compound  symmetry  functional  result
CuAl2-type iron distannide  -  PBEsol  ħω_p for each spin channel 1.5 eV; density of states at the Fermi level per spin 0.12 per eV per atom; spin-resolved e–ph coupling parameter, either spin 0.18; spin-resolved λtr (either spin channel) 0.14
BaIr2In9  P6/mmm  r2SCAN  a-axis plasma energy 2.5 eV; c-axis plasma frequency 3.3 eV
ScSn2  I41/amd  PBEsol+SOC  plasma energy ħω_p 4.1 eV; Fermi-surface rms of the electron group velocity 0.55 ×10⁶ m/s; N(EF) for both spins 0.49 per eV per atom; EPC constant λ 0.40; electron–phonon transport coupling constant λtr 0.41; phonon energy at which the cumulative transport electron-phonon coupling reaches half its total 14 meV
CuAl2-type Zr₂Ni  -  r2SCAN  a-axis plasma energy 3.3 eV; c-axis plasma frequency 2.6 eV